Computed values

La2TaNb3Rh4 (space group C222) was studied in HSEsol+SOC, where its calculated energy band gap equals 0.00 eV.
Within PBEsol+U, tetragonal EuAgSF (space group #129) is found to have a net magnetization of 1.75 Bohr magnetons per atom.
Within DFT-PBEsol, tetragonal CuHg2InSe4 (space group #82) (-0.5% isotropic strain within the (001) plane) (remark: without LO-TO splitting) is found to have a highest optical phonon frequency at Γ of 211 cm^-1.
VTa4NbC6 (space group P-3m1) was studied in DFT (r2SCAN), where its density of states N(E) averaged over approximately E_F ± 0.4 eV equals 0.356 states/eV per atom.
tetragonal Ba2FeO2F2 (space group #139) (lattice fixed to that of Sr2FeO2F2) was studied in PBEsol+SOC, where its density of states N(E) averaged over approximately E_F ± 0.2 eV equals 0.314 states/eV per atom, its maximum local spin moment equals 2.894 μB and its magnitude of the largest atomic orbital magnetic moment equals 0.037 μB.
Within PET-MAD-S 1.6 (machine-learned potential), BaHgPH (space group P4/nmm) is found to have an incompressibility of 36 GPa.
Within hybrid DFT (HSE06), tetragonal CaIr2As2 (space group #139) (lattice fixed to that of SrIr2As2) is found to have a calculated energy band gap of 0.00 eV.
Sr2GeO4 (space group I4/mmm) was studied in DFT (r2SCAN) (remark: without LO-TO splitting), where its highest optical phonon frequency at Γ equals 613 cm^-1.
Within PET-MAD-S 1.6 (machine-learned potential), Cs2N3I (space group P4/mbm) is found to have a VRH shear modulus G of 8.93 GPa, an E_Hill of 22.25 GPa, a C11 of 26.42 GPa, a C12 of 10.29 GPa, a C13 of 8.58 GPa and a C33 of 23.77 GPa.
Within DFT (LDA), trigonal Sr3Ti2ZrO9 (space group #164) (+2.4% isotropic strain within the (0001) plane) is found to have a calculated energy band gap of 1.89 eV.
Within DFT (LDA), CuCrO2 (space group Cmcm) (-1.5% uniaxial strain along [100]) is found to have a calculated energy band gap of 0.99 eV. Experimentally, unstrained CuCrO2 (R-3m) has a band gap of 3.2 eV.
tetragonal ZrTi2AgN (space group #123) (-1% [110] uniaxial strain) was studied in DFT (r2SCAN) (remark: without LO-TO splitting), where its highest optical phonon frequency at Γ equals 623 cm^-1.
Within PET-OMat-S (machine-learned potential), cubic Ta2WTi (space group #225) is found to have a frequency of the lowest Γ-point optical mode (negative values denote imaginary frequencies) of 114.5 cm^-1.
monoclinic ordered PbSe0.75S0.25 (space group #8) was studied in DFT (r2SCAN), where its frequency of the lowest Γ-point optical mode (negative values denote imaginary frequencies) equals 12.91 cm^-1.
β-TiCu3 (uniaxial ε_[100] = -1.5%, ε_⊥ = 0) was studied in DFT-PBEsol, where its frequency of the lowest Γ-point optical mode (negative values denote imaginary frequencies) equals 121.8 cm^-1.
Mo2PtAg (space group Pmm2) was studied in DFT (r2SCAN), where its lattice parameter along the a axis equals 2.726 Å, its lattice constant b equals 4.530 Å, its unit-cell edge length c equals 5.037 Å, its D_calc equals 13.21 g/cm³ and its average distance from each atom to its closest neighbor equals 2.722 Å.
tetragonal Ir3Pt (space group #123) was studied in DFT (r2SCAN), where its ab-plane electron-phonon resistivity at 300 K equals 7.618 micro-ohm cm, its ρ_ph(300 K) along c equals 9.528 micro-ohm cm, its EPC constant λ equals 0.428 and its electronic mean free path at T = 300 K equals 6.486 nm.
tetragonal Sr4SbTe2Cl (space group #139) (-2.4% isotropic strain within the (100) plane) was studied in r²SCAN50, where its calculated minimum vertical band gap equals 3.566 eV.
cubic Sc6AlFeO2 (space group #225) was studied in DFT-PBEsol (remark: doubtful: the cell and its end members may not have kept one structure), where its alloy formation enthalpy from the Pm-3m parent compounds Sc3AlO and Sc3FeO equals 4.897 meV per atom.
Hf2W3 (space group R-3m) was studied in hybrid DFT (HSE06) (remark: without LO-TO splitting), where its highest optical phonon frequency at Γ equals 187 cm^-1.
rhombohedral Y3InCu4O8 (space group #166) was studied in PET-OMAD-S (machine-learned potential), where its VRH shear modulus G equals 40.15 GPa, its E_Hill equals 108.7 GPa, its C11 equals 177.9 GPa, its C12 equals 67.63 GPa, its C13 equals 95.39 GPa and its C33 equals 286.4 GPa.
tetragonal Ti4Si3Pd (space group #123) was studied in hybrid DFT (HSE06), where its formation enthalpy equals -0.64 eV/atom.
Within DFT (r2SCAN), WPtAgAl (space group F-43m) is found to have a frequency of the lowest Γ-point optical mode (negative values denote imaginary frequencies) of 99.43 cm^-1.
cubic ordered Mg0.75Hg0.25S (space group #215) (+3% isotropic strain within the (110) plane) was studied in DFT (r2SCAN) (remark: without LO-TO splitting), where its highest optical phonon frequency at Γ equals 326 cm^-1.
Within AFQMC, rhombohedral CaB2GeO6 (space group #148) is found to have a cohesive energy of 6.090 eV/atom.
monoclinic MnHgSeTe (space group #8) was studied in hybrid DFT (HSE06), where its formation enthalpy equals -0.57 eV/atom.
BaCaCu2Zn2 (space group P-3m1) was studied in DFT (LDA), where its formation enthalpy equals -0.12 eV/atom.
Within optB88-vdW, WNbGe2Si2 (space group Cm) (remark: doubtful: it includes the strain energy of another functional's geometry) is found to have a formation enthalpy of -0.13 eV/atom.
Within DFT-PBEsol, cubic AgSc2Au (space group #225) (lattice fixed to that of MgSc2Au) (remark: doubtful) is found to have an electrical resistivity at 300 K of 58.0 micro-ohm cm.
trigonal ordered CdS0.5Te0.5 (space group #156) was studied in DFT-PBEsol (remark: doubtful: the gap is so narrow that the bands may be crossed or inverted), where its calculated minimum vertical band gap equals 0.019 eV.
Ba2Ga2Al2Se5S3 (space group P1) was studied in DFT-PBEsol, where its CBM effective mass equals 0.34 m0.
EuSn2 (space group P-3m1) was studied in PET-OMat-S (machine-learned potential), where its atomic volume equals 31.4 Å³ per atom.